First-principles data

When a neutral missing niobium atom (v_Nb) in Nb₃Pd [Pm3̄n, #223] (32-atom simulation cell) is calculated with hybrid DFT (HSE06), the density of states within about 0.4 eV of the Fermi level is 0.701 states/eV per atom.
When Zr₃TiSb₂As₂ [P3m1, #156] is calculated with DFT (r2SCAN), the density of states within about 0.4 eV of the Fermi level is 0.369 states/eV per atom.
We ran BEEF-vdW on a (001)-oriented Ti₂VC₂ surface [C2/m, #12] (22.1 Å thick film) and found that its work function is 3.23 eV.
When a two-dimensional (2D) nanosheet of Hf₃Pt₂Se₁₀ [C2/m, #12] (1L) is calculated with rVV10, the hole mass (harmonic mean over directions) is 0.406 m_e.
We ran PET-MAD-S 1.6 (machine-learned potential) on a (100)-oriented CaAg₂Zn₂ surface [I4/mmm, #139] (4.2 Å thick film) and found that its surface energy is 0.86 J/m².
We ran HSE06@PBE on a sheet of InGaSe2 [P3m1] (2 layers) and found that its electron affinity is 4.29 eV.
We ran MACE-MPA-0 (machine-learned potential) on YSi [Cmcm, #63] and found that its shear modulus (Hill average) is 61.89 GPa, its Young's modulus (Hill average) is 146.4 GPa, its Poisson's ratio (Hill average) is 0.183, its longitudinal speed of sound in a polycrystal is 5.993 km/s, its transverse speed of sound in a polycrystal is 3.733 km/s and its elastic Debye temperature is 437.9 K.
We ran DFT (r2SCAN) on Ge substituting for Si (site 5 of 5) in 15R-SiC [R3m] (1 in 35) and found that its lattice constant a is 3.083 Å, its lattice constant c is 37.83 Å, its mean distance from the doped site to its 4 nearest neighbours is 1.960 Å and its change in volume per atom is 0.431 %.
We ran DFT (r2SCAN) on CaMg₅Zn₂ [Immm, #71] and found that its bulk modulus is 36 GPa.
We ran hybrid DFT (HSE06) on a neutral missing antimony atom (v_Sb) in La₂AsSb [P6₃/mmc, #194] (32-atom simulation cell) and found that its density of states within about 0.4 eV of the Fermi level is 0.315 states/eV per atom.
When a chlorine-for-sulfur substitution (Cl_S) (site 3 of 3) in Ti₂Pt₂S₃Se₅ [Pm, #6] (with 16.7% chlorine) is calculated with HSE06+D3(BJ), the density of states within about 0.4 eV of the Fermi level is 0.269 states/eV per atom.
We ran hybrid DFT (HSE06) on a two-dimensional (2D) nanosheet of CoSb₂O₃Br₂ (remark: not the ground state) and found that its electron affinity is 3.37 eV.
When a (001) film of Ra2AuO3 (about 13 Å thick (on the ordered crystal's own axes), with Sr for the outermost Ra) is calculated with DFT (PBEsol), the work function is 2.27 eV.
When a hafnium-for-yttrium substitution (Hf_Y) in orthorhombic perovskite YScO₃ (substituted fraction x = 1/8) is calculated with hybrid DFT (HSE06), the computed widest gap near the Fermi level is 4.932 eV, the computed gap between filled and empty levels is 1.061 eV, the net spin moment of the cell is 1 μB and the largest spin moment on one atom is 0.231 μB. Measurements on YScO3 (phase not stated) find a band gap of 5.8 eV (film, co-sputtered on Ge).
We ran WC on Cd₈SeTe₇ [Pmm2, #25] (remark: doubtful: it includes the strain energy of another functional's geometry) and found that its formation energy is -0.39 eV per atom.
We ran DFT (r2SCAN) on Ag substituting for Cu in WPt6Cu [P4/mmm] (1 in 4) and found that its substitution energy is 0.45 eV.